{"compound": "Sc2CBi", "space_group": "No. 194", "method": "r²SCAN", "average interband ε₂ between 800 and 2500 nm": 27}
{"compound": "Cs3NaPu2I9", "space_group": "C2/m", "method": "r2SCAN+U", "magnetization [T]": 0.17, "P(EF) [%]": 100}
{"compound": "SrNb(PO4)2", "space_group": "No. 12", "method": "r²SCAN", "abs(CQ) for Nb [MHz]": 73.6, "position of the highest-frequency peak in the niobium NQR spectrum [MHz]": 12.0, "main component Vzz of the EFG tensor at P [×10²¹ V/m²]": -3.34, "asymmetry parameter η of the P EFG tensor": 0.60}
{"compound": "In2(C2O4)(SeO3)2·4H2O", "space_group": "P-1", "method": "r2SCAN+rVV10", "formation enthalpy [eV atom⁻¹]": -1.21}
{"compound": "Mn5GaS8", "space_group": "F-43m", "method": "r²SCAN", "wavelength of the dip in reflectivity [nm]": 620, "reflectivity at the bottom of the spectral dip [%]": 16}
{"compound": "In12GaBi3", "space_group": "P4/mmm", "method": "r²SCAN", "remark": "elastically unstable", "D_calc [g cm⁻³]": 7.87}
{"compound": "MgPd4Ga3 intermetallic", "space_group": "No. 146", "method": "r²SCAN", "single-crystal elastic constant C11 [GPa]": 194, "single-crystal elastic constant C12 [GPa]": 114, "single-crystal elastic constant C13 [GPa]": 115, "single-crystal elastic constant C33 [GPa]": 167, "single-crystal elastic constant C44 [GPa]": 45.7, "single-crystal elastic constant C14 [GPa]": -4.3}
{"compound": "YScGe2O7", "space_group": "No. 5", "method": "r2SCAN shifted to the HSE06 gap", "refractive index n for 589 nm light polarised at 8° to the c axis": 1.80, "n (E ∥ b, λ = 589 nm)": 1.83, "refractive index at 589 nm nearly normal to the bc plane": 1.84}
{"compound": "PdAu2Zn7 intermetallic", "space_group": "No. 156", "method": "r²SCAN", "4d-projected local density of states at the Fermi level per eV per palladium atom": 0.14, "5d-projected local density of states at the Fermi level per eV per gold atom": 0.063, "3d-projected local density of states at the Fermi level per eV per zinc atom": 0.006}
{"compound": "lithium indium vanadium fluoride (Li2InVF6)", "space_group": "No. 1", "method": "r2SCAN+U", "electron mass 15° off the [01−1] direction [m₀]": 21, "electron mass 6° off the [110] direction [m₀]": 42}
{"compound": "Mg4Ga15Al", "space_group": "P4/mmm", "method": "r²SCAN", "σ_abs/V for a small spherical nanoparticle in water at λ = 400–700 nm [μm²/μm³]": 3.1, "σ_abs/V for a small spherical nanoparticle in water at λ = 700–1350 nm [μm²/μm³]": 0.70}
{"compound": "RhZn8 intermetallic", "space_group": "No. 139", "method": "r²SCAN", "compression modulus [GPa]": 116}
{"compound": "NASICON-type NaTi2(PO4)3", "method": "r²SCAN", "modulus of elasticity in shear [GPa]": 61.4, "Young's modulus E [GPa]": 157, "Poisson's ratio ν": 0.28, "D_calc [g cm⁻³]": 2.93, "bulk modulus [GPa]": 114, "universal elastic anisotropy index": 0.27}
{"compound": "bismuth tin selenide (BiSn3Se6)", "space_group": "No. 11", "method": "r2SCAN+rVV10", "mean Bader atomic volume of bismuth [Å³]": 23.6, "mean Bader atomic volume of tin [Å³]": 21.1, "mean Bader atomic volume of selenium [Å³]": 31.5}
{"compound": "RhSnTe4", "space_group": "C2/m", "method": "r2SCAN+rVV10", "shortest Rh–Te bond length [Å]": 2.66, "shortest Sn–Te bond length [Å]": 2.91}
{"compound": "platinum germanide (PtGe)", "space_group": "No. 194", "method": "r²SCAN", "bare plasma frequency ωpl [eV]": 7.49, "square root of the mean-square Fermi velocity [×10⁵ m/s]": 9.51, "figure of merit ρ0λ [×10⁻¹⁶ Ω m²]": 8.80, "smallest principal plasma frequency [eV]": 6.42, "ħω_p (max) [eV]": 7.97, "ρλ product along the best axis [×10⁻¹⁶ Ω m²]": 7.84}
{"compound": "Ag5SbO4", "space_group": "C2/m", "method": "r²SCAN", "(ρλ)_max (worst transport axis) [×10⁻¹⁶ Ω m²]": 103}
{"compound": "LaAgAuIn intermetallic", "space_group": "No. 216", "method": "r²SCAN", "imaginary part of the interband dielectric function at 0.5 eV": 55, "imaginary part of the interband dielectric function at 0.75 eV": 75, "imaginary part of the interband dielectric function at 1 eV": 52, "imaginary part of the interband dielectric function at 1.25 eV": 38, "imaginary part of the interband dielectric function at 1.5 eV": 26, "imaginary part of the interband dielectric function at 2 eV": 9.9}
{"compound": "strontium platinum tin antimonide (Sr2Pt4Sn3Sb)", "space_group": "No. 115", "method": "r²SCAN", "reflectivity (450 nm) [%]": 47, "reflectivity (550 nm) [%]": 60, "reflectivity (633 nm) [%]": 64, "reflectivity (650 nm) [%]": 64}
{"compound": "Mg2CdIO6", "space_group": "No. 146", "method": "r²SCAN", "mh (∥ ab) [m₀]": 6.1, "effective mass of holes in the c direction [m₀]": 36}
{"compound": "PdF2-type NiF2", "space_group": "No. 205", "method": "r2SCAN+U", "rate of change of the band gap with pressure [meV/GPa]": -2.5, "theoretical derivative of the band gap with respect to ln V [eV]": 0.35, "theoretical direct-gap volume deformation potential aV [eV]": 0.28, "slope of ln(magnetic moment) vs. ln(volume)": 0.04, "bulk modulus [GPa]": 140, "expt.": "NiF2 (P42/mnm): bulk modulus = 120.7 GPa (adiabatic)"}
{"compound": "Ce(SO4)2·4H2O", "space_group": "No. 70", "method": "r2SCAN+rVV10", "n(S 3p) per atom summed over filled states": 1.2, "mean energy of the filled sulfur 3p states measured from the valence band edge [eV]": -5.85, "n(O 2p) per atom summed over filled states": 4.9, "mean energy of the filled oxygen 2p states measured from the valence band edge [eV]": -2.93}
{"compound": "VMn2Fe intermetallic", "space_group": "No. 216", "method": "r²SCAN", "real part ε1 of the complex permittivity for 633 nm light": 5.6, "imaginary dielectric function ε2(633 nm)": 20}
{"compound": "Li2Pd3Ag4 intermetallic", "space_group": "No. 12", "method": "r²SCAN", "mean Bader effective charge QB of Li [e]": 0.87, "mean Bader effective charge QB of Pd [e]": -0.40, "mean Bader effective charge QB of Ag [e]": -0.14}